| formula | space group | system | method | remark | energy change of the overall reaction per etched atom [eV] |
|---|---|---|---|---|---|
| HfF4(100) surface with one added formula unit of HfF4 | - | reaction Hf* + 4 F* + 2 CO(g) → HfF4(CO)2(g) at the added Hf atom (originally bonded to 6 F), surface unit cell of 1.52 nm² | RPBE//r²SCAN+rVV10 | not checked against measurements | -0.27 |
| SnF4(001) | - | reaction Sn* + 4 F* + 3 H2O(g) → Sn vacancy + SnF(OH)3(g) + 3 HF(g) at a top Sn atom (originally bonded to 6 F), 1.65 nm² cell | RPBE//r²SCAN+rVV10 | r2SCAN+rVV10 missed its lab check on which materials etch | 2.29 |
| (01-12) surface of α-AlF3 at its pentacoordinate site | - | reaction Al* + 3 F* + 3 CF3COOH(g) → Al vacancy + Al(CF3COO)3(g) + 3 HF(g) at a top Al atom (originally bonded to 5 F), surface unit cell of 1.92 nm² | ωB97M-V//r²SCAN+rVV10 | r2SCAN+rVV10 missed its lab check on which materials etch | 5.42 |
| PdCl2 (bulk) | Pnnm | etch reaction PdCl2(s) + H2(g) → PdHCl(g) + HCl(g) | rev-vdW-DF2//r²SCAN+rVV10 | only r2SCAN+rVV10 has a lab check's verdict | 2.79 |